Simulation summary

r2SCAN+rVV10 gives InSb(111)A [F-43m] grown on Bi2Te3(0001) [R-3m] an interface separation energy of 0.40 J/m2 and a minimum atom–atom distance between film and substrate of 3.12 Å. r2SCAN+rVV10 gives TiRu(111) [Pm-3m] grown on Zr2InN(0001) [P6_3/mmc] an interface separation energy of 4.49 J/m2, a minimum atom–atom distance between film and substrate of 2.42 Å and a work function of TiRu minus that of Zr2InN of -0.34 eV. Experimentally, the interface of AlSb with InAs has a conduction band offset of 1.35 eV (AlSb's edge is the higher, 300 K). r2SCAN+rVV10 with HSE06 band edges predicts that the AlSb(100) [F-43m]/InAs(100) [F-43m] heterojunction, fit 3 (remark: this method missed its lab check) has a barrier height for electrons going from InAs to AlSb of 1.43 eV. r2SCAN+rVV10 with HSE06 band edges predicts that MoTe2(001) [P2_1/m]/CdSe(110) [F-43m] (remark: this method failed a lab check: a barrier's change between two metals on one substrate) has a Schottky barrier height for electrons of 0.20 eV and a Schottky barrier height for holes of 1.19 eV. r²SCAN gives α-FeSi2 on a 4H-SiC(000-1) substrate an interfacial energy per unit area (γ_int) of 1.33 J/m2. r²SCAN gives W3Hf in contact with a-Al2O3 (remark: a learned potential made the glass; this method failed a lab check: effective work function on HfO₂) a Φm,eff of 3.778 eV. r²SCAN predicts that crystalline Ti3Cd on amorphous HfO2 with 4.5 O/nm² between them (remark: a learned potential made the glass) has an electrode work function (WF) after interface cleavage of 4.061 eV and an unrelaxed work of adhesion of 3.786 J/m2. r2SCAN with HSE06 band edges predicts that HfGe on a Ge(110) substrate has a Schottky barrier height for electrons of 0.64 eV and a Schottky barrier height for holes of 0.02 eV. r2SCAN+rVV10 predicts that Fm-3m BaS(100) on P4mm BaTiO3(100) has an interface separation energy of 0.74 J/m2, a minimum atom–atom distance between film and substrate of 2.37 Å and an interface dipole potential step ΔV of -1.08 eV. r2SCAN with HSE06 band edges gives Ho on BP(110) (remark: this method failed a lab check: a barrier's change between two contacts on one III–V crystal; this method failed a lab check: a barrier's change between two nitrides or other such compounds on Si or Ge; 4f levels left out) a Schottky barrier height for electrons of 1.28 eV and a Schottky barrier height for holes of 0.66 eV. r2SCAN+rVV10 predicts that MoTe2(001) [P2_1/m] grown on NbAs(101) [I4_1md] has an interface separation energy of 0.95 J/m2, a minimum atom–atom distance between film and substrate of 2.72 Å and a work function of MoTe2 minus that of NbAs of 0.21 eV. r2SCAN+rVV10 with dielectric-dependent hybrid r2SCAN band edges predicts that the HgCdTe2(001) [P-4m2] [zincblende (100)]/AgI(100) [F-43m] heterojunction (remark: not checked against measurements) has a barrier height for holes going from HgCdTe2 to AgI of 0.64 eV and a barrier height for electrons going from AgI to HgCdTe2 of -1.82 eV. r²SCAN predicts that NiAl on AlN(10-10) has an interfacial energy per unit area (γ_int) of 2.14 J/m2. r2SCAN+rVV10 with HSE06 band edges predicts that the InGaO3(0001) [P6_3/mmc]/Ba5Ta4O15(0001) [P-3m1] heterojunction has a barrier height for holes going from InGaO3 to Ba5Ta4O15 of -0.81 eV and a barrier height for electrons going from Ba5Ta4O15 to InGaO3 of -1.86 eV. r2SCAN+rVV10 with HSE06 band edges predicts that the GaF3(10-14) [R-3c]/SiO2(100) [I-42d] heterojunction has a barrier height for holes going from GaF3 to SiO2 of -2.07 eV and a barrier height for electrons going from SiO2 to GaF3 of -2.14 eV. r2SCAN+rVV10 predicts that P-6m2 WN(10-12) on I-42d AgInS2(110) (remark: this method failed a lab check: work of separation) has an interface separation energy of 2.15 J/m2.